H interstitial in amorphous In-Ga-O (In:Ga = 1:2), Fermi level at the conduction band minimum (CBM), statistics over 30 possible electron trap sites
functional: HSE06 (relaxed in HSE06)
remark: a learned potential made the glass
fraction of sites with stable charge state +1: 100 %

interstitial H in amorphous In-Ga-Zn oxide (In:Ga:Zn = 5:1:6), 28 sampled sites that can trap electrons, Fermi level at the conduction band minimum
functional: HISS
remark: a learned potential made the glass
fraction of sites with stable charge state +1: 96 %
fraction of sites with stable charge state -1: 4 %

H interstitial in amorphous In-Zn-O (In:Zn = 2:1), Fermi level at the conduction band minimum (CBM), statistics over 32 possible electron trap sites
functional: HISS
remark: a learned potential made the glass
fraction of sites with stable charge state +1: 100 %

hydrogen interstitial defect in amorphous In-Ga-Zn oxide of metal composition In:Ga:Zn = 3:2:1, Fermi level at the conduction band minimum (CBM), statistics over 32 possible electron trap sites
functional: HISS
remark: a learned potential made the glass
fraction of sites with stable charge state +1: 100 %

H_O (one H on an O site) in amorphous In-Ga-Zn oxide with In:Ga:Zn = 1:3:2, Fermi level at the conduction band minimum (CBM), statistics over 24 possible electron trap sites
functional: HSE06
remark: a learned potential made the glass; not checked against measurements
fraction of sites with stable charge state +1: 88 %
fraction of sites with stable charge state -1: 12 %

an O vacancy holding one H in amorphous In-Ga-Zn oxide (In:Ga:Zn = 1:4:1), 24 sampled sites that can trap electrons, Fermi level at the conduction band minimum
functional: HSE06 (relaxed in HSE06)
remark: a learned potential made the glass; not checked against measurements
fraction of sites with stable charge state +1: 100 %

V_O filled by one H in amorphous Ga-Zn-O, Ga:Zn = 1:2, Fermi level at the conduction band minimum (CBM), statistics over 21 possible electron trap sites
functional: HSE06
remark: a learned potential made the glass; not checked against measurements
fraction of sites with stable charge state +1: 100 %

V_O filled by one H in amorphous In-Zn-O, In:Zn = 1:5, Fermi level at the conduction band minimum (CBM), statistics over 17 possible electron trap sites
functional: HSE06 (relaxed in HSE06)
remark: a learned potential made the glass; not checked against measurements
fraction of sites with stable charge state +1: 100 %